Computed values

cleavage of hydrogen from surface-bound CH3NCH2, with CH2NCH2 and H both staying adsorbed, on tetragonal MoSi2(112) terminated by silicon was studied in harmonic transition-state theory on rev-vdW-DF2 (remark: this method missed its lab check on barriers), where its log10 of the forward rate constant in s⁻¹ (200 °C) equals 6.6, its log10 of the forward rate constant in s⁻¹ (300 °C) equals 7.6, its log10 of the forward rate constant in s⁻¹ (400 °C) equals 8.4, its log10 of the backward rate constant in s⁻¹ (300 °C, per site at unit coverages) equals 3.4 and its log10 of the reaction probability per collision from the gas (300 °C) equals 0.0.

A silicon vacancy defect (Vac_Si) in hafnon (HfSiO4) (spin magnetic moments of 1 and 2 μB in charge states -1 and -2, respectively, metastable in charge state -1) was studied in DD-r²SCAN (remark: may be a broken-symmetry spin state; one charge is never the lowest (negative U); the spin is unsure; other motions may carry the capture; such barriers missed their lab check, and real ones can be far lower), where its Marcus capture barrier (electron capture at charge -1) equals 2.32 eV and its Marcus capture barrier (hole capture at charge -2) equals 0.38 eV.

the gas-phase dissociative ionization e⁻ + n-C3F7 → C3F6 + F⁺ + 2 e⁻ (parent molecule: heptafluoropropyl radical) was studied in r²SCAN-D4//ωB97X-D3(BJ) (remark: not checked against measurements), where its thermochemical threshold energy at 0 K equals 20.24 eV.

A surface Ru atom (bonded to 3 H and 9 Ru, and to C of the adsorbate; 0.7 Å above the adsorbate-free surface's top heavy atom) beside intact adsorbed 1,3-dimethylimidazol-2-ylidene on 1 ML H(fcc)/Ru(0001) (surface coverage 0.99 nm⁻²) was studied in r²SCAN ΔSCF on r²SCAN+rVV10 geometries (remark: its lab check passed, but had no case like this; at best metastable, as a reacted form is lower), where its core-level Ru 3d5/2 binding energy (from the Fermi level, calibrated to one measured line) equals 279.98 eV, its core-level Ru 3d5/2 binding-energy shift (relative to the substrate's own line) equals -0.01 eV, its initial-state part of the Ru 3d5/2 shift (relative to the substrate's own line) equals -0.18 eV and its final-state (screening) part of the Ru 3d5/2 shift (relative to the substrate's own line) equals 0.17 eV.

Within ωB97X-D3(BJ), the gas-phase reaction Si(OCH3)3(CH2CH2CH3) + C6H5OH → Si(OCH3)2(OC6H5)(CH2CH2CH3) + CH3OH (second reactant: a molecular model of a phenolic hydroxyl; surface modeled: an oxidised carbon mask, or a resist) is found to have a reaction entropy at 298 K and 1 bar of -24.0 J/(mol K) and a zero-point contribution to the reaction enthalpy of -0.8 kJ/mol.

Within transition-state theory on r²SCAN+rVV10, the reaction Hf(NMe2)4 → C8H23HfN4* + H* (by C-H scission; Hf(NMe2)4 = tetrakis(dimethylamido)hafnium) at a full inhibitor layer of thiophene (bound by thiophene → C4H3S* + ½ H2; 4.7 per nm²) on clean Cu(111) (A = 1.48 nm², P = 10 Pa) (remark: not checked against measurements; a product has no bond to the surface, and might desorb; an unconfirmed saddle; the inhibitors move aside, over an unknown barrier; with estimated vibrations) is found to have a log10 of the reverse rate constant in s⁻¹ (250 °C) of 8.3.

Within transition-state theory on rev-vdW-DF2//r²SCAN+rVV10, the reaction BuNH2 → C4H10N* + H* (by N-H scission; BuNH2 = butylamine) on clean Mo(110) (A = 1.12 nm², P = 10 Pa) (remark: this method missed its lab check on sticking probabilities; with estimated vibrations) is found to have a log10 of the rate constant of the reaction from the adsorbed state in s⁻¹ (250 °C) of 7.3.

Within ωB97M-V//ωB97X-D3(BJ), the gas-phase dissociation ScMe → Sc + CH3 (remark: not checked against measurements; spin-contaminated) is found to have a bond dissociation energy at 0 K of 2.26 eV.

Within r²SCAN + T-matrix and Boltzmann transport, indium on the magnesium site (In_Mg) in MgO (charge state +1, free-carrier scattering neglected, defect concentration 1 × 10²⁰ cm⁻³) (remark: this method missed its lab check on dopants that give free carriers; the defect's scattering is probably a little low) is found to have a reduction of the lattice thermal conductivity at 300 K of 25 % and an added thermal resistivity at 300 K of 6.1 m K/kW.

Within r²SCAN ΔSCF on r²SCAN+rVV10 geometries, a C atom (bonded to H, N and C; one of 2 alike) of intact adsorbed pyridine on F-terminated amorphous SiO2 (4.1 F nm⁻²) (surface coverage 0.69 nm⁻²) (remark: its lab check passed, but had no case like this; one small patch, and a learned potential made the glass; the surface is metastable, as it has a lower form) is found to have a core-level C 1s binding energy (from the vacuum level of the adsorbate-free surface, calibrated to one measured line) of 292.22 eV.

Within r²SCAN on HSE06 geometries, a defect pair of an oxygen vacancy defect and an oxygen vacancy defect (Vac_O–Vac_O) in sinoite (Si2N2O) (charge +1, spin 1/2, about Cs symmetry, nucleus: N with 3 Si at 1.69 to 1.78 Å, 1.69 Å from the atom with the most spin, mean of 2 alike) (remark: this charge is never the stable one; in a test radical the isotropic part was over 25% off the all-electron value) is found to have an isotropic ¹⁴N hyperfine coupling a of 14.3 MHz and an axial ¹⁴N hyperfine coupling b (A∥ = a + 2b) of 3.24 MHz.

Lithium diffusion via vacancies in CuAl2 (I4/mcm) (Al-site substitutional–vacancy pair, vacancy also on the Al site) was studied in DFT-r2SCAN, where its Bader charge of Li (at the transition state) equals 0.85 e, its magnetic moment of Li (at the transition state) equals 0.0 μB, its relaxation volume (at the transition state) equals -5.6 Å³, its shortest Li-Cu distance (at the transition state) equals 2.60 Å and its shortest Li-Al distance (at the transition state) equals 2.84 Å.

Within HSE06 on r²SCAN geometries, the 24 In atoms in amorphous InGaZnO4 of low density (4.75 g/cm³) (defect-free, quenched sample 8) (remark: such values missed their lab check, which had only other elements; a learned potential made the glass) is found to have a mean size of the quadrupole coupling C_Q of ¹¹⁵In (over all) of 199 MHz, a mean size of the quadrupole coupling C_Q of ¹¹⁵In (over the 5 bonded to 4 O) of 209 MHz, a mean size of the quadrupole coupling C_Q of ¹¹⁵In (over the 14 bonded to 5 O) of 203 MHz and a mean size of the quadrupole coupling C_Q of ¹¹⁵In (over the 5 bonded to 6 O) of 175 MHz.

Within DFT-r2SCAN, t-ZrO2 (space group P42/nmc) co-doped with 6.25% La and 6.25% Gd on cation sites plus 3.12% compensating V_O per O site (0 GPa, Zr28La2Gd2O62 quasirandom supercell, single configuration) (remark: not checked against measurements) is found to have a mean optical permittivity of 4.96.

Within DFT-HSE06, lithium on the copper site (Li_Cu) in Cu2O (Pn-3m) (Δμi = 0 for all elements, relative to the elemental phases) (remark: not checked against measurements) is found to have a formation energy with Fermi level in mid gap of -2.01 eV, a most stable charge with Fermi level in mid gap of 0.00 e and a formation energy with Fermi level at valence band top (charge 0) of -2.01 eV.

Within PBEsol ΔSCF on r²SCAN geometries, an O atom (bonded to 3 Hf at 2.07 to 2.16 Å; 2.0 Å from the defect's centre; 3.6 Å into the monoclinic HfO2(010) from the electrode's outer plane) at an O vacancy (2.0 Å into the monoclinic HfO2(010) from the electrode's outer plane) in a stack of MIM structure with a monoclinic HfO2(010) dielectric and TiN(001) electrodes (remark: atoms' shifts narrowly missed their lab check; one small model of the interface; the stack has a lower, rebuilt form) is found to have a core-level O 1s binding-energy shift (relative to the same atom without the defect) of 0.75 eV, an initial-state part of the O 1s shift (relative to the same atom without the defect) of 0.99 eV and a final-state (screening) part of the O 1s shift (relative to the same atom without the defect) of -0.24 eV.